With non-spin-polarized r2SCAN+rVV10//rev-vdW-DF2, we obtain for cleavage of adsorbed SiHI into adsorbed SiH and I on NiSi(111) (remark: the same calculation in rev-vdW-DF2 missed its lab check; these minima needn't be the lowest) a forward energy barrier measured from the nearest reactant-side minimum along the reaction path of 0.283 eV and an Ea,rev from the local minimum directly following the TS of 0.915 eV.

With r2SCAN on HSE06 geometries, we obtain for interstitial Cu in monoclinic HfO2 in P21/c (charge +2, spin 1/2, about Ci symmetry, nucleus: Hf with 7 O at 2.02 to 2.29 Å, 3.29 Å from the atom with the most spin, mean of 2 alike) a net spin within the atom's Voronoi cell of 0.001 electrons.

Calculations on the formation of Ir(SiH3)(CO)4 from IrH(CO)4 and SiH2 via gas-phase insertion with ωB97X-D3(BJ) yield a length of the reacting Ir–H bond in the first reactant of 1.62 Å, a Mayer bond order of the first reactant's reacting iridium–hydrogen bond of 0.76 and a q_Hirshfeld(Ir) in the first reactant of -0.02 e.

Calculations on single bismuth adatom on suspended monolayer MoS2 (1H polytype) without defects with r2SCAN+rVV10 (remark: not checked against measurements; assumes that the spin changes freely) yield a through-sheet diffusion barrier from where the atom lands of 7.66 eV.

With transition-state theory on PBEsol with r2SCAN+rVV10's prefactor, we obtain for a single Co adatom on Cu(100) with Si in a quarter of its top layer (remark: not checked against measurements; the adatom is metastable, as it's lower once it enters or rearranges the surface; the added element's arrangement is assumed) a k_hop per path along the easiest direction (T = 25 °C) of 8.5e-11 s⁻¹, a k_hop per path along the easiest direction (T = 100 °C) of 3.2e-06 s⁻¹, a k_hop per path along the easiest direction (T = 250 °C) of 0.53 s⁻¹ and a k_hop per path along the easiest direction (T = 400 °C) of 410 s⁻¹.

Calculations on Fe in place of Ti paired with a vacancy of O at the head-to-tail 90° domain wall on (101) in tetragonal PbTiO3 (charge +1, defect at (0.5, 0.5, 0.5) and (0.5, 0.5, 0) of the non-polar parent's cell, one defect per 89 Å² of wall) with PBEsol on r2SCAN+rVV10 geometries (remark: not checked against measurements; the periodic cell distorts the wall's potential step; uncorrected for its images' field, which can attract the wall; a lower bound) yield a highest overall energy barrier for domain-wall motion past the defect in the easier direction of 0.284 eV and an overall energy barrier for the domain wall to pass the defect, harder direction of 0.406 eV.

Calculations on aqueous [In(C2H8N2)(OH)(H2O)3]²⁺ (octahedral, singlet, ligand bound by 2 amine N; ligand, in any protonation state: ethylenediamine) with ωB97M-V/SMD//B3LYP-D4 with no outer waters yield a lowest Wiberg bond order from In to the ligand's amine N of 0.35, a highest Wiberg bond order from In to the ligand's amine N of 0.37, an indium–hydroxo Wiberg bond order (WBO) of 0.61, a minimum In–water Wiberg bond order of 0.26 and a largest In–O(water) Wiberg bond index of 0.27.

Calculations on an In atom (with a share of the trapped electrons; neighbours O at 2.09, 2.10 and 2.17 Å; nearest metal In at 3.01 Å; 1.44 Å from the defect) at an O vacancy (charge 0; the missing O was bonded to 3 In; nearest metals In at 1.4 Å, In at 2.1 Å, In at 2.2 Å, In at 3.2 Å and In at 3.6 Å) in a-InGaZnO (In:Ga:Zn = 10:1:1) with HSE06 on r2SCAN geometries (remark: such values missed their lab check, which had only other elements; a learned potential made the glass) yield a C_Q(¹¹⁵In) of -232 MHz and a ηQ of 0.18.

With B2GP-PLYP-D3(BJ)//ωB97X-D3(BJ), we obtain for the gas-phase dissociative electron attachment e⁻ + InMe2(NEt2) → InMe2⁻ + NEt2 (remark: not checked against measurements) a 0 K thermochemical threshold energy of 1.48 eV.

With a collision-limit estimate on PBE0-D3(BJ) with Lindemann falloff, we obtain for the gas-phase reaction AlH2(EtCp) → AlH2 + EtCp (remark: not checked against measurements) a log10 of the upper limit to the rate constant in s⁻¹ at 300 °C in 100 Pa of N2 of -11.0.

With binary-encounter-Bethe (BEB) theory on Hartree-Fock orbitals with an ωB97M-V threshold, we obtain for gaseous CHFBr2 (name: dibromofluoromethane) (remark: not checked against measurements) a maximum total ionisation cross section by electron impact of 10.2 Å² and an electron energy E_max at peak ionization cross section of 73 eV.

With r2SCAN+rVV10//rev-vdW-DF2, we obtain for the reaction Al(CH3CH(CH2)CH3)2F* → Al(CH3CH(CH2)CH3)2* + F* on Al/Rh-terminated RhAl(110) (remark: this method puts whole depositions too far uphill) a reaction energy with each species adsorbed separately of 0.65 eV.